DFT results

We ran ωB97M-V//ωB97X-D3(BJ) on the gas-phase protolysis SnCl4 + H2O2 → Sn(OOH)Cl3 + HCl and found that its κ_Eck at 100 °C for the highest-lying TS is 1.2, its κ_Eck at 200 °C for the highest-lying TS is 1.1, its κ_Eck at 300 °C for the highest-lying TS is 1.1 and its κ_Eck at 400 °C for the highest-lying TS is 1.1. When the C–Al complex (C_Si–Al_Si) in 3C-SiC (most favourable atomic arrangement for each defect charge) is calculated with hybrid DFT (HSE06) (remark: not checked against measurements), the lowest principal value of the defect elastic dipole, q = +1, Fermi energy at the valence-band maximum (expansion positive) is -7.9 eV, the middle eigenvalue of the elastic dipole tensor, charge state +1, E_F at the valence band maximum (positive for lattice expansion) is -6.1 eV and the most positive principal value of the elastic dipole tensor for charge state +1, Fermi level pinned at the VBM (positive for an expansive defect) is 2.0 eV. We ran r2SCAN+rVV10 on WSe₂ (P6₃/mmc, no. 194) (2H, uniaxial tensile stress along [0001]) and found that its gap between the layers (at 0% tensile strain) is 3.254 Å, its gap between the layers (at 1% tensile strain) is 3.316 Å, its gap between the layers (at 2.5% tensile strain) is 3.412 Å, its gap between the layers (at 5% tensile strain) is 3.573 Å, its gap between the layers (at 7.5% tensile strain) is 3.736 Å and its gap between the layers (at 8.8% tensile strain) is 3.818 Å. We ran HSE06 on r2SCAN geometries on the metal atom (of those within 4 Å) whose 1s level changes most at interstitial H (charge +1) in In-Ga-Zn oxide (amorphous, 2:1:3 metal atomic ratio) (remark: such values missed their lab check, which had only other elements; a learned potential made the glass; some sites include a lasting rearrangement of the glass) and found that its mean absolute nuclear quadrupole coupling constant C_Q of indium-115 across 12 sites where that atom is indium is 216 MHz, its ¹¹⁵In C_Q magnitude (min. of 12 In sites) is 37 MHz, its max. absolute ¹¹⁵In QCC (C_Q, 12 In sites) is 307 MHz, its variability (1 SD) in the magnitude of the ¹¹⁵In QCC (C_Q) across 12 In-occupied sites is 80 MHz, its average absolute ¹¹⁵In quadrupole coupling constant C_Q for the 6 sites where In is bonded to 5 O is 231 MHz and its average absolute ¹¹⁵In quadrupole coupling constant C_Q for the 5 sites where In is bonded to 6 O is 207 MHz. We ran rev-vdW-DF2 on r2SCAN+rVV10 geometries on individual Ga atom on a free-standing 1H-WSe₂ membrane with a defect cut from its upper face by removing one W and three Se atoms bonded to it (remark: not checked against measurements; a trap on the path costs more to leave; from below, a trap on the path costs more to leave; leaving the opening costs more) and found that its E_a for penetration of the sheet from above, from the landing site is 0.42 eV and its activation energy for passing through the sheet from below, starting from the landing site is 0.33 eV. When the reaction Ru(CH3)Cp(CO)2* → RuCp(CO)2* + CH3* on Ru(0001) precovered with 6.3 CH3 per nm² (1.59 nm² surface supercell) is calculated with harmonic transition-state theory on r2SCAN+rVV10//rev-vdW-DF2 (remark: the same calculation in rev-vdW-DF2 missed its lab check on clean surfaces' barriers; the layer rearranges into a higher form than its reference, and a lower one may exist; the search may have missed a lower arrangement of the layer; any barrier to entering the layer is left out; may be too fast, as any rise to the separated fragments isn't counted), the base-10 logarithm of the reaction probability per incident gas molecule at 300 °C, if not blocked by the layer is -0.4. When a Co-for-Ga substitution in monoclinic Ga₂O₃ (gallium site having 6 oxygen neighbours, mean distance 2.00 Å, excess of spin-up over spin-down worth 1 μB at charge +1 and 0 μB at charge 0) is calculated with DD-r2SCAN + one-dimensional multiphonon theory with HSE06 coupling (remark: the spin is unsure; a lower electronic state was found; the host also self-traps holes; such values missed their lab check badly, and real capture can be far faster), the direct MPE hole capture cross section at 300 K (initial charge 0) is 6e-18 cm². We ran RPBE//rev-vdW-DF2 on the reaction TiCpCl3* → TiCl3* + (Cp)* on Si-terminated C54-TiSi2(111) precovered with 3.7 N(CH3)2 per nm² (1.36 nm² cell) (remark: the surface itself rearranges; the layer rearranges into a higher form than its reference, and a lower one may exist; a lower path may have been missed; only an estimate, as no saddle converged; the reactant is unbound in this method, so this means little) and found that its E_TS − E_IS, with the adsorbed reactant as initial state is 4.14 eV. We ran DFT (r2SCAN) on an O atom (bonded to 4 In; 2.88 Å from the defect) at an O vacancy holding two H (charge 0; as two H on metals; the missing O was bonded to 3 In; nearest metals In at 2.0 Å, In at 2.1 Å, In at 2.2 Å, In at 3.3 Å and Zn at 3.3 Å) in amorphous InZnO_x (In/Zn = 5/1) (remark: not checked against measurements; a learned potential made the glass; with the core hole its sign may differ) and found that its initial-state ΔBE(O 1s) vs. the O mean in the defect-free film is 0.08 eV and its initial-state O 1s core-level binding energy shift relative to the same atom in the defect-free structure is -0.11 eV. We ran r2SCAN-D4//ωB97X-D3(BJ) on the gas-phase formation of SiHF₃ and SiHCl₂F from SiF₄ and SiH₂Cl₂ via ligand exchange (remark: not checked against measurements) and found that its molar reaction enthalpy Δ_rH at T = 298 K is 0.4 kJ mol⁻¹. We ran DFT (r2SCAN) on an In atom (bonded to 6 O; to 5 O without the defect; 3.75 Å from the defect) at interstitial H (charge -1; as H on metal; nearest metals Zn at 1.7 Å, Zn at 1.7 Å, In at 3.2 Å, In at 3.2 Å and Zn at 3.5 Å) in In-Ga-Zn oxide (amorphous, 2:1:2 metal atomic ratio) (remark: such values missed their lab check, which had only other elements; a learned potential made the glass; usually not the lowest form at this charge) and found that its ¹¹⁵In nuclear quadrupole coupling constant (C_Q) is -239 MHz and its η (EFG) is 0.82. When a 4-atom Re cluster on α-cristobalite SiO2(101) with 4.9 F per nm² (lowest form found, unreacted with the surface) is calculated with HSE06+D3(BJ)//r2SCAN+rVV10 (remark: the same calculation in r2SCAN+rVV10 missed its lab check; rests on an intact structure that is metastable against reacting with the surface), the per-atom dissociation energy of the supported cluster into isolated adatoms is 2.31 eV, the E_b/n relative to isolated gas-phase atoms (positive = bound) is 2.65 eV and the energy cost of dividing into two surface-bound clusters with 2 and 2 atoms is 5.01 eV. When a Pt-for-In substitution in InP (charge +1, spin 1, about Cs symmetry, nucleus: P with 1 Pt at 2.32 Å and 3 In at 2.61 to 2.64 Å, 2.32 Å from the atom with the most spin) is calculated with DD-PBE0 on HSE06 geometries (remark: the ground state is unsure), the Voronoi spin population of the atom is 0.104 electrons. We ran DFT (r2SCAN) on Sb_Ru substitutional defect in amorphous Ru₅₀Zr₅₀ (avg. over sites) (remark: not checked against measurements; a learned potential made the glass; sites were chosen for an easy hop of the host's atom) and found that its energy barrier for hopping into an adjacent Ru vacancy is 0.96 eV. When the gas-phase protolysis Ti(CH3)Cl3 + (CH3)3CNH2 → Ti((CH3)3CNH)(CH3)Cl2 + HCl is calculated with r2SCAN-D4//ωB97X-D3(BJ) (remark: the same calculation in ωB97M-V missed its lab check on activation energies; the saddle lies below the separated products), the 298 K activation enthalpy for the singlet channel measured from the separated-reactant asymptote is 44.7 kJ mol⁻¹. We ran DFT (LDA) on silicon-doped tetragonal-phase Hf₀.₂₅Zr₀.₇₅O₂ (P42/nmc), doping level 6.25% of cation sites (relaxed lattice parameters and positions (zero stress), one Zr₂₃Hf₇Si₂O₆₄ SQS, no configurational averaging) (remark: not checked against measurements) and found that its average ion-clamped dielectric constant ε_∞ is 5.35. We ran HSE06 on r2SCAN geometries on an O atom (bonded to 1 In and 4 Zn at 2.04 to 2.44 Å) in amorphous InZnO_x (In/Zn = 1/5) (quenched sample no. 3, free of defects) (remark: such values missed their lab check; a learned potential made the glass) and found that its nuclear quadrupole coupling constant C_Q of ¹⁷O is -4.17 MHz. When S at an interstitial site in TiSi (Pnma, no. 62) (in 1 bar H₂S + 1 bar H₂, provided no compound precipitates) is calculated with DFT (r2SCAN) (remark: not checked against measurements), the log10 of the equilibrium concentration of dissolved S in atoms per host atom at 100 °C is -46.6, the log10 of the equilibrium concentration of dissolved S in atoms per host atom at 400 °C is -27.2 and the log10 of the equilibrium concentration of dissolved S in atoms per host atom at 800 °C is -18.1. When P hopping between interstitial positions in TiAlN₂ (I4₁/amd, no. 141) (host N pushed off its site and replaced by P in the relaxed initial state) is calculated with r2SCAN+rVV10 on rescaled r2SCAN geometries (remark: not checked against measurements; the small cell strains the interstitial, raising its energy; the small cell strains the saddle, raising its energy), the diffusion barrier in the (001) plane without zero-point correction is 2.13 eV and the diffusion barrier in the (001) plane with r2SCAN zero-point correction is 2.11 eV. When the aqueous [Ba(C₁₀H₁₂N₂O₈)(H₂O)₂]²⁻ ion (roughly dodecahedral, singlet, ligand bound by 2 amine N and 4 carboxyl O; ligand, in any protonation state: ethylenediaminetetraacetate) is calculated with B3LYP-D4/C-PCM with no outer waters, the max. harmonic vib. freq. is 3846 cm^-1. When the surface reaction HCOOH* → CHOH* + O* over Ir(111) in the presence of 1.9 adsorbed acac groups per nm² (1.61 nm² cell, acac: acetylacetonate) is calculated with rev-vdW-DF2 (remark: this method missed its lab check on clean surfaces' barriers; the clean surface's cell may differ in width), the transition-state destabilization relative to the clean surface, both energies referenced to the gas (positive = less stable) is 0.00 eV. When a free-standing 1 nm diameter [0001] nanowire of Re (P63/mmc) (24 atoms per repeat, 300 K, current along the wire) is calculated with PBEsol + non-self-consistent spin-orbit coupling on rescaled r2SCAN geometries (remark: not checked against measurements), the ballistic conductance at E − E_F = -0.2 eV is 7.44 G₀, the ballistic conductance at E − E_F = -0.1 eV is 9.64 G₀, the ballistic conductance at E − E_F = +0.1 eV is 9.35 G₀ and the ballistic conductance at E − E_F = +0.2 eV is 9.32 G₀. When La on Zr's site next to Ta on Hf's site in HfZrO4 (Pc) (polar orthorhombic phase, Hf and Zr in alternate (001) planes, charge -1, spin 1/2, about C1 symmetry, nucleus: Zr with 7 O at 2.04 to 2.26 Å, 3.45 Å from the atom with the most spin) is calculated with hybrid DFT (HSE06) (remark: hardly checked against measurements for such a metal; the isotropic part is numerically unsure by about 3 MHz; the isotropic part lacks core polarization), the isotropic hyperfine parameter a for zirconium-91 is -6.87 MHz. When an O atom (neighbours In at 2.11 Å (which has 6 O), In at 2.11 Å (6 O), In at 2.27 Å (6 O), In at 2.64 Å (6 O)) in amorphous In2O3 (defect-free, quenched sample 5, 1 eV broadening, energy scale calibrated to ZnO's measured peak) is calculated with r2SCAN with a full core hole (remark: such values missed their lab check; a learned potential made the glass), the onset energy of the oxygen K-edge NEXAFS spectrum at the 0.25 Mb level is 531.20 eV, the spectral centroid E_c of the oxygen K-edge absorption in the range 528 to 548 eV is 538.13 eV, the O K-edge XAS peak position (1st of 4 peaks) is 532.8 eV, the energy of the 2nd of 4 peaks in the O K-edge XANES is 535.7 eV, the O K-edge XANES peak position (peak 3 of 4) is 539.7 eV and the energy of the 4th of 4 peaks in the oxygen K-edge X-ray absorption spectrum is 543.5 eV. We ran DD-RSH-CAM on Au at an interstitial site in rhombohedral Bi₂Te₃ (R3̄m, no. 166) and found that its nearest-neighbor Au-Te distance (charge state +1) is 2.62 Å and its nearest-neighbor Au-Bi distance (charge state -1) is 2.71 Å. When interstitial Bi in amorphous Ta₂N (relaxation started from the biggest holes in the network, averaged over sites) is calculated with RPBE on r2SCAN geometries (remark: the same calculation in r2SCAN missed its lab check; a learned potential made the glass; an estimate, as the glass settled further at some sites; single hops understate the barrier to diffusion), the saddle-point solution energy of the lowest-barrier hop vs. bulk Bi is 3.93 eV. We ran DFT (r2SCAN) on a Ga atom (bonded to 4 O; 3.86 Å from the defect) at interstitial H (charge +1; as a hydroxyl; nearest metals Ga at 2.3 Å, Ga at 2.4 Å, Ga at 2.5 Å, Ga at 2.6 Å and Ga at 3.4 Å) in amorphous GaZnO_x (Ga/Zn = 5/1) (remark: such values missed their lab check; a learned potential made the glass; includes a lasting rearrangement of the glass) and found that its ⁷¹Ga QCC (C_Q) is 21.5 MHz and its η (EFG) is 0.19. When an O atom (bonded to 4 Zn; 2.71 Å from the defect) at interstitial H (charge -1; as H on metal; nearest metals Zn at 1.6 Å, Zn at 1.6 Å, Zn at 2.8 Å, Zn at 2.9 Å and Zn at 3.2 Å) in amorphous Ga-Zn oxide (Ga:Zn = 1:5) is calculated with LAK on r2SCAN geometries (remark: such values missed their lab check; a learned potential made the glass; usually not the lowest form at this charge; includes a lasting rearrangement of the glass; the sign means little, as η is near 1), the nuclear quadrupole coupling constant C_Q of ¹⁷O is -1.56 MHz. When the reaction Rh(EtCp)(CO)2* + O* → Rh(cyclo[C(CHCH3)CHCHCHCH])(CO)2* + OH* on Rh(111) precovered with 7.6 O per nm² (1.57 nm² surface supercell) is calculated with rev-vdW-DF2 (remark: this method missed its lab check on clean surfaces' barriers; the layer rearranges into a higher form than its reference, and a lower one may exist; the layer has a lower arrangement that the search missed; the search may have missed a lower arrangement of the layer), the activation barrier from reactants adsorbed at infinite separation is 0.69 eV. When the vacancy–S complex (Va_O–S_O) in α-Al₂O₃ (in the energetically most favorable arrangement on its migration route) is calculated with hybrid DFT (HSE06) (remark: a rival form or path lies close; not checked against measurements), the relaxation volume in charge state 0 is 12.4 Å³. When substitutionally Ga-doped MgZnO₂ (Pmc21), Ga_Zn on 3.12% of the Zn sites, 6.6×10²⁰ cm⁻³ (ordered alloy supercell, periodic charge-neutral doping, pristine r2SCAN lattice constants, SOC not included) is calculated with DFT (r2SCAN) (remark: not checked against measurements), the E_F − E_C is 0.750 eV. When the reaction ScI3* → ScI2* + I* on Al/Sc-terminated Al3Sc(111) precovered with 10.3 Sc per nm² (1.16 nm² cell) is calculated with harmonic transition-state theory on RPBE//rev-vdW-DF2 (remark: an adsorbed state may be short-lived; it may split as it lands; the saddle has no imaginary mode on a rigid slab; may include the slab's own magnetism; may be too fast, as any rise to the separated fragments isn't counted), the log10 of the forward rate constant in s⁻¹ at 200 °C is 7.7, the log10 of the forward rate constant in s⁻¹ at 300 °C is 8.6 and the log10 of the forward rate constant in s⁻¹ at 400 °C is 9.2.